Calculated properties

Ba2InO6W (#225), Cs-on-Ba substitution (CsBa), substituted fraction x = 1/8 | BLYP (remark: doubtful: it includes the strain energy of another functional's geometry) | substitution energy E_sub: 1.6 eV
α-Sn, Re substituting for Sn, 1 in 32 | SG4 (remark: doubtful) | density of electronic states g(E) within roughly 0.4 eV on either side of the Fermi level: 0.265 states/eV per atom
Pd7Cu5, (100) film, about 7 Å thick ({10-10} on the underlying hexagonal axes) | DFT (LDA) | density of electronic states g(E) within roughly 0.2 eV on either side of the Fermi level: 1.479 states/eV per atom
Co5Y (#191) | DFT-PBEsol | a-axis lattice constant: 4.831 angstrom | lattice parameter c: 3.891 angstrom; vs observed: a = 4.937, c = 3.978 Å
Ge6Ir7Sc4 (#229), Ti-on-Sc substitution (TiSc), substituted fraction x = 1/8 | rev-vdW-DF2 (remark: doubtful: it includes the strain energy of another functional's geometry) | substitution energy E_sub: 1.2 eV
AuZn5 (#11), (001) surface, film 11.3 angstroms in thickness | DFT-r2SCAN | specific surface energy: 0.9 J/m^2
BiGaO3 (#62), (100) surface, film 8.4 angstroms in thickness | N12-SX | theoretical lowest direct bandgap: 3.674 eV
Ta4Ir5Zn (P4/mmm) | DFT-HSE06 (remark: doubtful: it includes the strain energy of another functional's geometry) | formation energy per atom: -0.7 eV atom⁻¹
SnTiV2 (#131) | HISS | density of electronic states g(E) within roughly 0.4 eV on either side of the Fermi level: 0.828 states/eV per atom
AgGa2Rh2 (#127), neutral Ag vacancy (VAg), relative to the pure elements, supercell of 30 atoms | DFT-PBEsol (remark: doubtful: a reported test of magnetic order or of stability may not show what is said of it) | formation energy E_f: 0.3 eV
TaNb2Mo5 (I4/mmm) | PET-MAD-S 1.6 (machine-learned potential) | G_Hill: 74.47 GPa | Young's modulus (Voigt–Reuss–Hill average): 194.1 GPa | elastic stiffness c11: 258.4 GPa | elastic stiffness c12: 137.2 GPa | elastic stiffness c13: 98.14 GPa | elastic stiffness c33: 297.6 GPa
inverse spinel magnesium indium oxide (#74), Cu-on-Mg substitution (CuMg), substituted fraction x = 1/4 | DFT-HSE06 (remark: doubtful: it includes the strain energy of another functional's geometry) | substitution energy E_sub: 4.8 eV